First-principles data

Compound	Functional	Shortest Rh-Al distance (adsorbate Rh, surface Al) [Å]	Shortest bond between an Rh atom of the adsorbate and an Rh atom of the surface [Å]	Shortest H-Rh distance (adsorbate H, surface Rh) [Å]	r_max(Rh–P), adsorbate-internal bonds [Å]	r_max(F–P), adsorbate-internal bonds [Å]	d_Rh–H of the adsorbed species [Å]
RhH(PF3)2* on Al/Rh-terminated RhAl(110)	rev-vdW-DF2	2.43	2.90	1.73	2.22	1.59	1.80